Simulation summary

orthorhombic Ti$_{6}$Co$_{3}$Al$_{7}$ in Pmm2, at p = 10 GPa / EAM (force field) / volume per atom: 14.8 A^3/atom
monoclinic YLuSi$_{2}$O$_{7}$ in C2, (001) biaxial strain, ε = -1.6% / PET-OMAD-S (machine-learned potential) / volume per atom: 12.6 A^3/atom